Computed values

HfZrO4 (space group Pc), Al on Hf's site next to a vacancy of O, polar orthorhombic phase, Hf and Zr in alternate (001) planes, charge +2, spin 1/2, on the O site with 2 Hf and 2 Zr at a mean 2.19 Å, about C1 symmetry, nucleus: Hf with 7 O at 2.04 to 2.50 Å, 2.5 Å from the atom with the most spin
functional: HSE06
remark: the isotropic part lacks core polarization
isotropic hyperfine coupling constant of ¹⁷⁷Hf: -8.56 MHz
axial hyperfine constant b of hafnium-177 with A∥ = a + 2b: 0.27 MHz

m-hafnium oxide, Cu_i center, charge +2, spin 1/2, about Ci symmetry, nucleus: Hf with 7 O at 2.04 to 2.20 Å, 2.96 Å from the atom with the most spin, mean of 2 alike
functional: r²SCAN on HSE06 geometries
remark: hardly checked against measurements for such a metal; the isotropic part lacks core polarization
isotropic hyperfine coupling constant of ¹⁷⁷Hf: -4.45 MHz
axial hyperfine constant b of hafnium-177 with A∥ = a + 2b: 0.18 MHz

silicon-I, Hf_i center, charge +1, spin 3/2, about Td symmetry, nucleus: Hf with 10 Si at 2.51 to 2.80 Å, part of the defect and with the most spin
functional: PBEsol on HSE06 geometries
remark: hardly checked against measurements for such a metal; the orbital term is left out, and may be large; the isotropic part lacks core polarization
isotropic hyperfine coupling constant of ¹⁷⁷Hf: -1.71 MHz
axial hyperfine constant b of hafnium-177 with A∥ = a + 2b: 0.00 MHz

beta-silicon nitride, Hf_Si center, charge -1, spin 1/2, about Cs symmetry, nucleus: Hf with 5 N at 2.00 to 2.72 Å, part of the defect and with the most spin
functional: HSE06
remark: hardly checked against measurements for such a metal; the orbital term is left out, and may be large; the isotropic part lacks core polarization
isotropic hyperfine coupling constant of ¹⁷⁷Hf: 34.0 MHz
axial hyperfine constant b of hafnium-177 with A∥ = a + 2b: 14.9 MHz

zircon-type hafnium silicate, V_O center, charge +1, spin 1/2, about Cs symmetry, nucleus: Hf with 8 O at 2.09 to 2.27 Å, 3.65 Å from the atom with the most spin
functional: PBEsol on HSE06 geometries
remark: this charge is never the stable one; the isotropic part lacks core polarization
isotropic hyperfine coupling constant of ¹⁷⁷Hf: 25.8 MHz
axial hyperfine constant b of hafnium-177 with A∥ = a + 2b: 2.18 MHz

IGZO (InGaZnO4) (space group P2/m), (O_i–Hf_In) defect complex, Ga and Zn ordered in rows, charge 0, spin 1/2, on the In site with 6 O at a mean 2.19 Å, about Cs symmetry, nucleus: Hf with 7 O at 2.08 to 2.19 Å, part of the defect, 2.08 Å from the atom with the most spin
functional: HSE06
remark: this charge is never the stable one; the isotropic part lacks core polarization
isotropic hyperfine coupling constant of ¹⁷⁷Hf: -28.8 MHz
axial hyperfine constant b of hafnium-177 with A∥ = a + 2b: -0.94 MHz